compound	symmetry	case	functional	remark	result
BN	F-43m	Y on B's site at the coherent twin boundary on (111), a rotation twin, charge 0	r²SCAN	-	Bader charge of Y at the site nearest the fault plane 1.90 e; shortest interatomic distance from Y at the site adjacent to the fault plane (closest site) 1.965 Å; Q_Bader(Y), far from the fault 1.89 e; shortest interatomic distance to Y at a site far from the fault 1.97 Å; relaxation volume far from the fault 18.3 Å3
oxygen vacancy with 2 incorporated fluorine atoms near the interface of amorphous Al2O3 on amorphous InGaZnO4	-	distance from interface 2 into the amorphous Al2O3: 0.4 Å	HSE	one site in one model; includes a wider rearrangement of the stack; an unsure charge correction; a lower structure may be missing; not checked against measurements	E_bind (>0 if bound) with respect to 2 separate F_i at 4.2 Å inside a-Al2O3, EF at the a-InGaZnO4 valence-band maximum 1.97 eV; E_bind (>0 if bound) with respect to 2 separate F_i at 4.2 Å inside a-Al2O3, EF at the a-InGaZnO4 mid-gap 1.97 eV; Eb (positive = bound) vs. 2 isolated interstitial F atoms 4.2 Å into a-Al2O3, EF at the CBM of a-InGaZnO4 1.97 eV